Simulation summary

Compound & Symmetry & Case & Functional & Energy of formation [eV per atom] & expt. \\
\hline
V5O12 & P-1 & - & r²SCAN+U & -2.30 & - \\
Li3BaCaPN4 & P2_1 & - & r2SCAN & -0.96 & - \\
KGaTiO4 & I-4 & - & r2SCAN & -2.58 & - \\
Ni3V2O8 & R-3m & - & HSE06 & -2.02 & - \\
ThAgAsO & P4/mmm & - & r2SCAN & -1.98 & - \\
C & Immm & - & HSE06+D3 & 0.43 & C (diamond, Fd-3m): formation enthalpy = 1.895 kJ/mol (298 K, relative to graphite) \\
MnIr2 & Cm & - & r2SCAN & -0.28 & - \\
Sc2CI2 & P321 & treated as non-magnetic & r²SCAN+rVV10 & -1.10 & - \\
Ti2Cd2O & P-3m1 & - & r2SCAN & -1.10 & - \\
Hf5Ti2N8 & C2/m & - & r2SCAN & -1.90 & - \\
SmAg2In & Fm-3m & - & r2SCAN & -0.43 & - \\
Ba2Hf6N9 & P-31m & - & r2SCAN & -1.75 & - \\
ZnAl2O4 spinel & Fd-3m & - & HSE06 & -2.76 & formation enthalpy = -2067 kJ/mol (cubic) \\
Sr4AcAsSe4 & P2_1/m & - & r²SCAN+rVV10 & -2.24 & - \\
Na4Pd7Ga6 & Im-3m & - & r2SCAN & -0.44 & - \\
TeO2 & P2_1/c & - & r2SCAN & -1.03 & TeO2 (P41212): formation enthalpy = -322.4 kJ/mol (298 K) \\
Cs2Rb6K6Si4Te3F24 & R-3m & - & r2SCAN & -2.98 & - \\
MnAl2O5 & C2/c & - & r2SCAN & -2.80 & - \\
hafnon (HfSiO4) & - & - & HSE06 & -3.31 & formation enthalpy = -2050.6 kJ/mol (hafnon (zircon structure), 298 K, drop solution calorimetry) \\
Rb2AgSbTe4 & Fddd & - & r²SCAN+rVV10 & -0.55 & - \\
BaSiSeS2 & Pnma & - & r2SCAN & -1.43 & - \\
Sr2Dy2Cu4Mg2S9 & C2/m & - & r2SCAN & -1.56 & - \\
InSbO2F4 & P2_1/c & - & r²SCAN+rVV10 & -2.20 & - \\
Al4Mo2O9 & P-3c1 & - & r2SCAN & -2.80 & - \\